Rb3FeF6 (No. 225) by r²SCAN+U -> net magnetization 0.0 μB per atom
Ba2TaS4 (No. 139) by r²SCAN+rVV10 -> net magnetization 0.0 μB per atom
C11H9ClCuN9 (No. 11) by r²SCAN+rVV10 -> net magnetization 0.0 μB per atom
UCo6Ge6 (P6/mmm) by DFT-r2SCAN -> net magnetization 0.2 μB per atom
TlVAsI6 (No. 149) by r²SCAN+U+rVV10 -> net magnetization 0.0 μB per atom
ZrTiGe (No. 129) by DFT-r2SCAN -> net magnetization 0.0 μB per atom
KHgRuCl6 (P312) by r²SCAN+rVV10 -> net magnetization 0.0 μB per atom
Na3Cr3TaS8 (No. 12) by DFT-r2SCAN -> net magnetization 0.1 μB per atom
YAg3Ni4O12 (No. 204) by r²SCAN+U -> net magnetization 0.2 μB per atom
Sc4CoRh2In (No. 166) by DFT-r2SCAN -> net magnetization 0.0 μB per atom
Sr6In2ON (No. 225) by r²SCAN+rVV10 -> net magnetization 0.0 μB per atom
CoIr (No. 166) by DFT-r2SCAN -> net magnetization 0.0 μB per atom
Sr2MnZrS5 (No. 36) by DFT-r2SCAN -> net magnetization 0.0 μB per atom
CoPd3In2Se6 (No. 164) by DFT-r2SCAN -> net magnetization 0.0 μB per atom
Hf2Sb (No. 139) by DFT-r2SCAN -> net magnetization 0.0 μB per atom
CrH2P3O10 (No. 14) by r²SCAN+U -> net magnetization 0.2 μB per atom
MnAg5Au6 (No. 71) by DFT-r2SCAN -> net magnetization 0.0 μB per atom
Y7Fe2Te2 (No. 44) by DFT-r2SCAN -> net magnetization 0.0 μB per atom
Fe6Ni5Pd (Cmmm) by DFT-r2SCAN -> net magnetization 1.8 μB per atom
YCoP (No. 187) by DFT-r2SCAN -> net magnetization 0.0 μB per atom
SrYPuO6 (No. 163) by r²SCAN+U -> net magnetization 0.1 μB per atom
AgMnTe2 (No. 11) by r²SCAN+rVV10 -> net magnetization 1.0 μB per atom
Sc2Zr (No. 12) by DFT-r2SCAN -> net magnetization 0.2 μB per atom
Ra2PuO2(PO4)2 (No. 12) by DFT-r2SCAN -> net magnetization 0.1 μB per atom